Mg2ZnY2Mn [I4mm] by AM05 (remark: doubtful: it includes the strain energy of another functional's geometry) -> enthalpy of mixing ΔH_mix from the P4/mmm end members Mg3Y2Mn and Zn3Y2Mn 19.13 meV per atom